## C_i near the SiO2/4H-SiC interface, polar (0001) and (000-1) faces, 0.9 Å into the amorphous SiO2 from interface 1, the Si face, (0001), of 4H-SiC against SiO2, bonded to 1 C + 1 O + 1 Si at charge +2, bonded to 1 C + 2 Si at charge -2
r2SCAN results
remark: one site in one model; the defect moves or rebonds away from this site; the same calculation in HSE06 missed its lab check
(+2/+1) charge transition level above the VBM of 4H-SiC: 0.37 eV
(+1/0) charge transition level above the VBM of 4H-SiC: 1.20 eV
(0/-1) charge transition level above the VBM of 4H-SiC: 1.91 eV